First-principles data

the reaction AlH2(EtCp)* → AlH2* + (EtCp)* on Al/Co-terminated CoAl(110) was studied in r2SCAN+rVV10//rev-vdW-DF2 (remark: the same calculation in rev-vdW-DF2 missed its lab check; the saddle has no imaginary mode on a rigid slab; the energy of spin polarization is rev-vdW-DF2's; the slab's lower magnetic state isn't used), where its reaction barrier measured from the adsorbed reactant equals 0.72 eV and its energy of the activated complex relative to the reactant in the gas phase equals -3.89 eV.
Within r2SCAN+rVV10//rev-vdW-DF2, the reaction Co(tmeda)* → Co(CH3N(CH3)CH2CHN(CH3)CH3)* + H* on Si-terminated CoSi2(111) (tmeda: tetramethylethylenediamine) (remark: the same calculation in rev-vdW-DF2 missed its lab check; the barrier may be too low, as DFT didn't follow the whole path) is found to have a reaction barrier measured from the adsorbed reactant of 0.86 eV.
Within r2SCAN+rVV10//rev-vdW-DF2, the reaction Ru(EtCp)(dmpd)* → Ru(CH3C(CH)CHC(CH2)CH3)(EtCp)* + H* on Ru(0001) precovered with 7.5 O per nm² (1.59 nm² cell, dmpd: 2,4-dimethylpentadienyl) (remark: the same calculation in rev-vdW-DF2 missed its lab check on clean surfaces' barriers) is found to have a reaction barrier measured from the adsorbed reactant of 0.53 eV and a coverage-induced shift of the transition-state energy from its clean-surface value, both relative to the gas phase of 0.32 eV.
the surface reaction MoF3_ads → MoF2_ads + F_ads on single-crystal Mo(321) was studied in rev-vdW-DF2 (remark: this method missed its lab check), where its reaction barrier measured from the adsorbed reactant equals 0.10 eV.
Within r2SCAN+rVV10//rev-vdW-DF2, the surface reaction CH3CH2O_ads → CH3CHO_ads + H_ads on single-crystal Co(0001) (remark: the same calculation in rev-vdW-DF2 missed its lab check) is found to have a reaction barrier measured from the adsorbed reactant of 0.84 eV.
Within optB88-vdW//rev-vdW-DF2, the reaction CH3C* → CH2C* + H* on Si-terminated C49-TiSi2(021) (axes a < c < b) (remark: the same calculation in rev-vdW-DF2 missed its lab check) is found to have a reaction barrier measured from the adsorbed reactant of 1.11 eV.
dissociation of adsorbed SiH2Cl into SiH2* and Cl* on Si-terminated NbSi2(10-12) was studied in r2SCAN+rVV10//rev-vdW-DF2 (remark: the same calculation in rev-vdW-DF2 missed its lab check), where its reaction barrier measured from the adsorbed reactant equals 0.30 eV.
Within RPBE//rev-vdW-DF2, the reaction cyclo[CH2CH2CH2CH2CH2CH2CHCH]* → cyclo[CH2CH2CH2CHCH2CH2CHCH]* + H* on Si-terminated IrSi(011) (axes b < a < c) is found to have a reaction barrier measured from the adsorbed reactant of 2.20 eV and an energy of the activated complex relative to the reactant in the gas phase of 2.09 eV.
dissociation of adsorbed CH3F into CH3* and F* on Si-terminated NiSi2(111) was studied in r2SCAN+rVV10//rev-vdW-DF2 (remark: the same calculation in rev-vdW-DF2 missed its lab check; a structure isn't fully relaxed), where its reaction barrier measured from the adsorbed reactant equals 0.58 eV and its energy of the activated complex relative to the reactant in the gas phase equals 0.40 eV.
cyclo[CH(O)CHCHCHCHCHCHCH]* → cyclo[C(O)CHCHCHCHCHCHCH]* + H* on Cu(111) was studied in optB88-vdW//rev-vdW-DF2 (remark: the same calculation in rev-vdW-DF2 missed its lab check), where its reaction barrier measured from the adsorbed reactant equals 0.70 eV.
Within optB88-vdW//rev-vdW-DF2, the surface reaction CH3N(C)CH2CN(CH3)CH3_ads → CH3N(C)CH2CN(CH2)CH3_ads + H_ads on single-crystal Ni(111) (remark: the same calculation in rev-vdW-DF2 missed its lab check) is found to have a reaction barrier measured from the adsorbed reactant of 0.92 eV.
CH2C(C)NC(ads) → CH2CC(ads) + CN(ads) on mixed-terminated (Co/Si) CoSi(100) was studied in rev-vdW-DF2 (remark: this method missed its lab check), where its reaction barrier measured from the adsorbed reactant equals 1.02 eV.
Within rev-vdW-DF2, the reaction Ti(NH)F4* → TiF4* + NH* on N/Ti-terminated TiN(100) (remark: this method missed its lab check; the barrier may be too low, as DFT didn't follow the whole path) is found to have a reaction barrier measured from the adsorbed reactant of 2.21 eV.
Within optB88-vdW//rev-vdW-DF2, the reaction CH3C(CH3)OH* → CH3C(CH2)OH* + H* on Ir(111) (remark: the same calculation in rev-vdW-DF2 missed its lab check) is found to have a reaction barrier measured from the adsorbed reactant of 0.57 eV.
the reaction HCl* → Cl* + H* on Al-terminated Al3Ti(110) was studied in rev-vdW-DF2 (remark: this method missed its lab check), where its reaction barrier measured from the adsorbed reactant equals 0.16 eV and its energy of the activated complex relative to the reactant in the gas phase equals -0.09 eV.
Within optB88-vdW//rev-vdW-DF2, the surface reaction CH2CHCHCH2_ads → CH2CHCCH2_ads + H_ads on single-crystal Rh(211) (remark: the same calculation in rev-vdW-DF2 missed its lab check) is found to have a reaction barrier measured from the adsorbed reactant of 1.02 eV and an energy of the activated complex relative to the reactant in the gas phase of -1.77 eV.